Simulation summary

When diamond (carbon) is calculated with GFN1-xTB (tight binding), the Poisson's ratio (Hill average) is 0.137, the Vickers hardness (empirical estimate) is 76.75 GPa, the longitudinal speed of sound in a polycrystal is 18.36 km/s, the transverse speed of sound in a polycrystal is 11.91 km/s and the elastic Debye temperature is 2195 K. Experimentally, it has a Poisson's ratio of 0.068 (diamond, from Voigt-averaged single-crystal constants), a Knoop hardness of 7000 kgf/mm², or 68.65 GPa (diamond, 298 K), a longitudinal speed of sound of 18000 m/s (diamond), a transverse speed of sound of 12.8 km/s (diamond) and a Debye temperature of 1860 K (diamond).